Hf$_{2}$VSnS$_{8}$ (P2/m, No. 10) was studied in HSE06+D3(BJ), where its calculated largest energy gap near the Fermi level equals 0.719 eV, its calculated ε(lowest unoccupied) − ε(highest occupied) equals 0.719 eV and its largest on-site spin moment equals 1.086 Bohr magnetons.
Within HSE06+SOC, a 2D sheet of W$_{2}$S$_{3}$Te is found to have a calculated largest energy gap near the Fermi level of 1.850 eV and a calculated ε(lowest unoccupied) − ε(highest occupied) of 1.850 eV.
A neutral missing oxygen atom in aluminum monoxycarbide (P$\bar{4}$m2, No. 115) (32-atom simulation cell) was studied in GW (G₀W₀@r²SCAN), where its calculated largest energy gap near the Fermi level equals 2.171 eV and its calculated ε(lowest unoccupied) − ε(highest occupied) equals 2.171 eV.
A neutral missing phosphorus atom in LaPSe (Pnma, No. 62) (24-atom simulation cell) was studied in HSE06, where its calculated largest energy gap near the Fermi level equals 0.351 eV, its calculated ε(lowest unoccupied) − ε(highest occupied) equals 0.351 eV, its M$_{tot}$ per cell equals 1 Bohr magnetons and its largest on-site spin moment equals 0.116 Bohr magnetons.